| Formula | System | Functional | Remark | Result |
|---|---|---|---|---|
| AlBr adsorbed on W(110) | - | rev-vdW-DF2 | - | closest Al(ads)–W(surf) contact 2.63 angstrom; d(Al–Br) in the adsorbate 2.27 angstrom |
| AlMe3 adsorbed on bare WC(0001), ending in W | coverage 1.14 per nm², intact | rev-vdW-DF2 | at best metastable, as a reacted form is lower in r2SCAN+rVV10 | shortest bond length between an Al atom of the adsorbate and an W atom of the surface 2.73 angstrom |